Q: What does PBEsol + transition-state theory with r2SCAN vibrations give for W on Si's site paired with one Si vacancy in WSi2 (I4/mmm) (remark: the same calculation in r2SCAN missed its lab check on diffusion in compounds)?
A: The log10 of the defect's own diffusion coefficient in cm²/s at 300 °C (in the basal plane) is -13.2.